First-principles data

Within r2SCAN+rVV10, K2CoO3 (C2/m) is found to have a formation enthalpy of -1.48 eV/atom.